Compound, Case, Method, Remark, Result
glassy TiO2, "reaction Ti-O + H2S → Ti-SH + H-O of one molecule with one Ti-O bond, reactant complex, one representative bond of original length 1.96 Å between the attacked Ti (bound to 6 O) and the leaving O (bound to 3 Ti, at 99° and 102° to the bond)", r²SCAN+rVV10, a learned potential made the glass; other bonds change too, Bader charge of the attacked Ti 2.27 e; Bader charge of the leaving O -1.12 e; Bader charge of the molecule's S 0.11 e; Bader charge of the transferred H 0.04 e
amorphous SrTiO3, "reaction Ti-O + H2 → Ti-H + H-O of one molecule with one Ti-O bond, at one 1.98 Å bond picked for a low transition state, with the attacked Ti bonded to 5 O, and the leaving O to 3 Ti and 1 Sr at angles of 96°, 107° and 156° to the bond, with the molecule beside it, before it reacts", r²SCAN+rVV10, a learned potential made the glass; other bonds change too, Bader charge of the attacked Ti 2.22 e; Bader charge of the leaving O -1.27 e; Bader charge of the molecule's attacking H 0.03 e; Bader charge of the transferred H -0.07 e